## (101) surface of α-cristobalite SiO2 with 4.9 Q³ silanols/nm², band of the O-H stretch of OH bonded to Ru and Si (one mode per cell) at the reacting site after the step O-Ru(C5H5)* + H2O → O-Ru(OH)* + CpH (earlier: RuCp2 binds at O-H and loses Cp as CpH), simulation cell of 1.6 nm²
rev-vdW-DF2 results
remark: the product may have lower forms
mean length of the stretching bonds: 0.981 Å